Computed values

Calculations on the point defect V_Cr[0] in CrRh2Sn (I4/mmm) (periodic cell with 32 atoms) with DFT-PBEsol (remark: doubtful: the average over energy may be far from the value at the Fermi level itself, and can even change the other way) yield a D(E) averaged from about 0.4 eV below to about 0.4 eV above E_F of 0.693 states/eV per atom.

Calculations on the point defect Te_S (6-fold site) in ikunolite (Bi4S3) (1-in-12 replacement) with vdW-DF2 yield a D(E) averaged from about 0.4 eV below to about 0.4 eV above E_F of 0.205 states/eV per atom.

With DFT (r2SCAN), we obtain for the point defect Ti_Ga[0] in Ti3Ir2Ga3 (P-62m) (periodic cell with 24 atoms) an average outward displacement of the defect's nearest neighbors of 0.005 angstrom and a displacement d_max of the most displaced host atom of 0.085 angstrom.

Calculations on RbNaHgF6 (P312) with r²SCAN+SOC yield a ΔH_f of -1.9 eV per atom.

Calculations on the point defect H_i[0] in LaRh2ZnSi (P4/nmm) (periodic cell with 30 atoms) with DFT (r2SCAN) yield a D(E) averaged from about 0.4 eV below to about 0.4 eV above E_F of 0.409 states/eV per atom.

With DFT-PBEsol, we obtain for a (11-20)-oriented surface of Mg2Pd4AuBi (R-3m) (11.3 Å thick film) a specific surface energy of 1.0 J/m².

Calculations on the point defect Ni_Y[0] (14-fold site) in Y5Ni2Bi (Fmmm) (periodic cell with 32 atoms) with DFT-PBEsol yield a D(E) averaged from about 0.4 eV below to about 0.4 eV above E_F of 0.976 states/eV per atom.

With MS-B86bl, we obtain for the point defect Al_Ga[0] in CuGa4AlO8 (F-43m) (periodic cell with 28 atoms) a D(E) averaged from about 0.4 eV below to about 0.4 eV above E_F of 0.479 states/eV per atom.

Calculations on Ti5Co (P63/mmc) with SevenNet-l3i5 (machine-learned potential) yield a G_VRH of 26.82 GPa, an isotropic Young's modulus in the Voigt–Reuss–Hill (VRH) scheme of 74.67 GPa, a stiffness matrix element C11 of 153.1 GPa, a stiffness matrix element C12 of 84.71 GPa, a stiffness matrix element C13 of 98.49 GPa and a stiffness matrix element C33 of 174.6 GPa.

Calculations on a (11-20)-oriented surface of RbAgF2 (R-3m) (12.3 Å thick film) with DFT-PBEsol yield a mean NN distance of 2.173 angstrom, a distance between the top and bottom atomic planes of the slab of 10.09 angstrom and a minimum nearest-neighbour distance of 2.006 angstrom.

With r²SCAN+rVV10, we obtain for a neutral Br vacancy in MoOBr4 (I4) (30-atom cell) an average outward displacement of the defect's nearest neighbors of 0.393 angstrom and a displacement d_max of the most displaced host atom of 0.430 angstrom.

With DFT-PBEsol, we obtain for Mn3Ga4 (R-3m) a ΔH_f of -0.1 eV per atom.

Calculations on ordered Mg0.5Zn0.5Se (Pna2_1) with DFT (r2SCAN) yield an atomic volume of 25 A^3/atom.

With hybrid DFT (HSE06), we obtain for CsCoF3 (P63/mmc) a largest single-site spin moment (m_max) of 2.720 μB.

Calculations on the point defect S_O (site 1 of 2) in Ni2FeTaO6 (R3) (1-in-24 replacement) with revPBE0 yield a calculated largest energy gap near the Fermi level of 3.365 eV, a calculated highest occupied to lowest unoccupied eigenvalue gap of 3.365 eV, a net spin magnetization integrated over the cell of 20 μB and a largest single-site spin moment (m_max) of 4.120 μB.

With PET-OMat-S (machine-learned potential), we obtain for the point defect Sb_Cr in C15 TiCr2 (1-in-16 replacement) a substitution energy of 0.3 eV.

With N12, we obtain for a nanosheet of TaMoS2Se2 (P2/m) (2-layer slab) a D(E) averaged from about 0.2 eV below to about 0.2 eV above E_F of 0.544 states/eV per atom.

Calculations on the (100) surface of Fr2TaOCl5 (I4mm) (10.6 Å film) with HISS yield a calculated band gap E_g of 4.7 eV.

With LAK, we obtain for a neutral Zr vacancy (14-fold site) in Zr5Al2Sb (Fmmm) (32-atom cell) a D(E) averaged from about 0.4 eV below to about 0.4 eV above E_F of 0.895 states/eV per atom.

Calculations on the point defect Bi_Te[0] in LaBiTe (Pnma) (24-atom cell, chemical potentials of the pure elements) with DFT-PBEsol yield a defect formation enthalpy ΔH_f of 1.5 eV.

With DFT-PBEsol, we obtain for Br substituting for Cl in a sheet of TaGaOCl4 (1 in 16) a substitution energy of 0.3 eV.

With DFT-PBEsol, we obtain for Ca4Mg3CoS8 (Fmm2) a net spin moment of 0.1 μB per atom.

With DFT (r2SCAN), we obtain for the point defect Ti_Hf (site 3 of 3) in Hf5N2 (P-1) (1-in-20 replacement) a D(E) averaged from about 0.4 eV below to about 0.4 eV above E_F of 0.524 states/eV per atom.

With HSE12s+SOC, we obtain for W substituting for Zr in Sc3Zr3FeBi2 (P-62m) (16.7% W) (remark: doubtful: the cells may differ in a second way, such as a distortion that only some of them made, so their differences needn't come from the stated change) a D(E) averaged from about 0.4 eV below to about 0.4 eV above E_F of 0.587 states/eV per atom.

Calculations on the point defect Rh_Zr[0] in ZrRhAl5 (P4/mmm) (periodic cell with 28 atoms) with DFT (r2SCAN) yield an average outward displacement of the defect's nearest neighbors of -0.030 angstrom and a displacement d_max of the most displaced host atom of 0.116 angstrom.

Calculations on a (100)-oriented surface of SrAgZn2In (Imm2) (8.6 Å thick film) with hybrid DFT (HSE06) yield an electron work function of 3.3 eV.

With hybrid DFT (HSE06), we obtain for the point defect Hg_Cd in Mg2CdSe2Te (Cm) (1-in-6 replacement) a calculated largest energy gap near the Fermi level of 2.626 eV and a calculated highest occupied to lowest unoccupied eigenvalue gap of 2.626 eV.

Calculations on the point defect Ga_In in Ag3In (I4/mmm) (12.5% Ga doping) with DFT (r2SCAN) (remark: doubtful: the k-mesh, or the interpolation on it, may be too coarse) yield an a of 4.145 angstrom and a lattice parameter c of 8.469 angstrom.

Calculations on a neutral S-on-Sn antisite (site 1 of 3) in TiSn3NbS10 (P3m1) (45-atom cell) with r²SCAN+D3(BJ) yield an average outward displacement of the defect's nearest neighbors of -0.104 angstrom and a displacement d_max of the most displaced host atom of 0.107 angstrom.

With hybrid DFT (HSE06), we obtain for a (110)-oriented surface of VNi2Zn (P4/mmm) (7.2 Å thick film) an electron work function of 4.4 eV.

Calculations on Pd substituting for Ag in Au5Ag (Cmmm) (1 in 6) with hybrid DFT (HSE06) yield a substitution energy of -0.3 eV.

With HSEsol, we obtain for a (110) film of PtAuGa2 (about 9 Å thick (on the ordered crystal's own axes), with In for the outermost Ga) an electron work function of 4.0 eV.